DFT results

crystal & space group & case & functional & remark & E$_{vac}$ − E$_{VBM}$ [eV] \\
\hline
LaO$_3$Sc(001) & P2$_1$/m, #11 & 12.8 Å thick film & TASK & - & 5.2 \\
Ga$_2$In$_6$Se$_7$Te & Cm, #8 & 2D form, 1L & r2SCAN+D4+SOC & doubtful & 6.0 \\